First-principles data

InGa2N2As (space group Imm2) by MACE-MPA-0 (machine-learned potential) (remark: doubtful: it relaxed to a cell whose proportions differ from the given one's by over 8%) → incompressibility 82 GPa
TaPd2Cu (space group I4/mmm) by PET-OMat-S (machine-learned potential) → modulus of rigidity (Hill average) 76.06 GPa, Hill Young's modulus E_H 204.0 GPa, elastic constant C11 257.8 GPa, elastic constant C12 204.6 GPa, elastic constant C13 168.7 GPa, elastic constant C33 326.9 GPa